r²SCAN run on V3TlS5 [#12] finished: unscreened plasma frequency = 0.63 eV, √⟨v_F²⟩ = 1.34 ×10⁵ m/s, electrical resistivity times electron MFP = 178 ×10⁻¹⁶ Ω m², lowest plasma frequency ω_p = 0.36 eV, maximum plasma energy ħω_p = 0.86 eV, product of resistivity and electron mean free path along the most favourable axis = 105 ×10⁻¹⁶ Ω m²
r²SCAN run on Ti2IrPt5 [Pbam] finished: unscreened plasma frequency = 3.12 eV, √⟨v_F²⟩ = 3.53 ×10⁵ m/s, electrical resistivity times electron MFP = 20.2 ×10⁻¹⁶ Ω m², lowest plasma frequency ω_p = 2.90 eV, maximum plasma energy ħω_p = 3.47 eV, product of resistivity and electron mean free path along the most favourable axis = 16.0 ×10⁻¹⁶ Ω m²
r²SCAN run on Pb3YbCa2Li3 [#187] finished: unscreened plasma frequency = 1.64 eV, √⟨v_F²⟩ = 1.93 ×10⁵ m/s, electrical resistivity times electron MFP = 47.8 ×10⁻¹⁶ Ω m², lowest plasma frequency ω_p = 1.07 eV, maximum plasma energy ħω_p = 1.86 eV, product of resistivity and electron mean free path along the most favourable axis = 37.3 ×10⁻¹⁶ Ω m²
r²SCAN run on TiPH [#187] finished: unscreened plasma frequency = 1.01 eV, √⟨v_F²⟩ = 3.10 ×10⁵ m/s, electrical resistivity times electron MFP = 188 ×10⁻¹⁶ Ω m², lowest plasma frequency ω_p = 0.65 eV, maximum plasma energy ħω_p = 1.15 eV, product of resistivity and electron mean free path along the most favourable axis = 154 ×10⁻¹⁶ Ω m²